First-principles data

crystal  space group  method  E_form [eV atom⁻¹]
Zr2Nb2Pd  I4/mmm, no. 139  r²SCAN  -0.3
Ti3Co2In3  P-62m  r²SCAN  -0.3
SnBeSe2  P63mc, no. 186  r²SCAN+rVV10  -0.5
SrAu2PdGe  Imm2, no. 44  rVV10  -0.6
K2CdBr2Cl2  C2/m  HSE  -1.6
Au9CdIn2  P-3m1, no. 164  r²SCAN  -0.1
Sb3GaS4Te2  Cm  GGA-PBEsol  -0.1
SrCd2Bi2  P-3m1, no. 164  PET-MAD-S 1.6 (machine-learned potential)  -0.5